formula & space group & theory & density of states at the Fermi level [per eV per atom] \\
\hline
CaHfAs$_2$ & R$\bar{3}$m, No. 166 & r²SCAN & 0.11 \\
ZrTa$_5$C$_5$ & C2/m, No. 12 & r²SCAN & 0.29 \\
SrPtZn$_2$ & R3m, No. 160 & r²SCAN & 0.47 \\
La$_2$Au$_4$ZnSn & P$\bar{3}$m1, No. 164 & r²SCAN & 0.72 \\
Cr5Se8 & P-3m1 & r²SCAN & 0.28 \\
Y$_2$Ni$_2$Al & Immm, No. 71 & r²SCAN & 0.58 \\
Ba$_4$IrPt & C2/c, No. 15 & r2SCAN+rVV10 & 0.65 \\
Ra$_2$LaPtO$_6$ & Fm$\bar{3}$m, No. 225 & r²SCAN & 0.56 \\
Y$_2$Rh$_3$Ga$_9$ & Cmcm, No. 63 & r²SCAN & 0.27 \\
NiZr$_2$Se$_4$ & Cm, No. 8 & r²SCAN & 0.036 \\
Y6NiTe2 & P-62m & r2SCAN+rVV10 & 0.69 \\
InTi3Se6 & P-3m1 & r2SCAN+rVV10 & 0.37 \\
Rh$_2$GeSi & P2$_1$/m, No. 11 & r²SCAN & 0.41 \\
Ca$_2$Pd$_3$Bi$_5$ & Cmc2$_1$, No. 36 & r2SCAN+rVV10 & 0.36 \\
Zr$_4$PdZn & I422, No. 97 & r²SCAN & 0.97 \\
V$_5$CrGe$_2$ & P$\bar{4}$m2, No. 115 & r²SCAN & 0.96 \\
LiCaGe & Pnma & r²SCAN & 0.58 \\
Pd2ZrGa & Fm-3m & r²SCAN & 0.65 \\
YRhGe$_2$ & R$\bar{3}$m, No. 166 & r²SCAN & 0.42 \\
TiCr$_5$ & Cmmm, No. 65 & r²SCAN & 0.51 \\
BaAg$_4$Zn$_4$ & I4/m, No. 87 & r²SCAN & 0.35 \\
Ti$_3$SbS$_8$ & R$\bar{3}$m, No. 166 & r2SCAN+rVV10 & 0.26 \\
La$_2$AuAl$_7$ & P$\bar{4}$m2, No. 115 & r²SCAN & 0.24 \\
Ti$_3$GaB$_4$ & Pmmm, No. 47 & r²SCAN & 0.29 \\